r2SCAN+rVV10//rev-vdW-DF2 predicts that the reaction CCHCH2CCCHCHC* → CCH2CHC* + CCHCHC* on Ru(0001) (remark: the same calculation in rev-vdW-DF2 missed its lab check; close to its periodic image, so may depend on the cell's size) has a forward barrier Ea,fwd, referenced to the adsorbed reactant of 0.90 eV.

RPBE//rev-vdW-DF2 gives breakdown of Al(CH3)3* into Al(CH3)2* and CH3* on an Mo(110) surface carrying a preadsorbed Br layer of 5.3 atoms per nm² (cell cross-section 1.12 nm^2) (remark: the layer rearranges into a higher form than its reference, and a lower one may exist; an adsorbed state may be short-lived; the reactant is unbound in this method, so this means little) a forward barrier Ea,fwd, referenced to the adsorbed reactant of 0.21 eV.

rev-vdW-DF2 gives the reaction CH3C(CH3)NH* → CH3C(CH3)N* + H* on Al-terminated Al3Ta(110) (remark: this method missed its lab check; a structure isn't fully relaxed; the program warned about an electronic state) a forward barrier Ea,fwd, referenced to the adsorbed reactant of 1.14 eV and a saddle-point energy with respect to the gaseous reactant of -0.13 eV.

RPBE//rev-vdW-DF2 predicts that the reaction H2* → 2 H* on Si-terminated tetragonal MoSi2(112) has a forward barrier Ea,fwd, referenced to the adsorbed reactant of 0.78 eV and a saddle-point energy with respect to the gaseous reactant of 0.80 eV.

r2SCAN+rVV10//rev-vdW-DF2 predicts that 1,3-CHD_ads → cyclo[CH2CHCHCHCHCH]_ads + H_ads on the (111) facet of Rh (chd: 1,3-cyclohexadiene) (remark: the same calculation in rev-vdW-DF2 missed its lab check; the saddle is mainly another motion than the bond's breaking; the slab's lower magnetic state isn't used) has a forward barrier Ea,fwd, referenced to the adsorbed reactant of 0.28 eV and a saddle-point energy with respect to the gaseous reactant of -2.53 eV.

rev-vdW-DF2 predicts that the reaction chain-C6* → 2 CCC* on Si-terminated C54-TiSi2(111) (chain-C6: a chain of bare carbon atoms) (remark: this method missed its lab check; the surface itself rearranges; a much lower path may exist) has a forward barrier Ea,fwd, referenced to the adsorbed reactant of 1.70 eV.

optB88-vdW//rev-vdW-DF2 predicts that the reaction SiO* → O* + Si* on Ni/Si-terminated NiSi(111) (remark: the same calculation in rev-vdW-DF2 missed its lab check) has a forward barrier Ea,fwd, referenced to the adsorbed reactant of 0.98 eV and a saddle-point energy with respect to the gaseous reactant of -1.95 eV.

optB88-vdW//rev-vdW-DF2 gives the dissociation of adsorbed SiFN(CH3)2 into adsorbed N(CH3)2 and adsorbed SiF on the Ru/Si-terminated (110) surface of CsCl-type RuSi (remark: the same calculation in rev-vdW-DF2 missed its lab check) a forward barrier Ea,fwd, referenced to the adsorbed reactant of 1.02 eV.

optB88-vdW//rev-vdW-DF2 gives the surface reaction CHCHCHCHCH_ads → CHCHCH_ads + C2H2_ads at the Al/Rh-terminated (110) surface of RhAl (remark: the same calculation in rev-vdW-DF2 missed its lab check) a forward barrier Ea,fwd, referenced to the adsorbed reactant of 1.02 eV.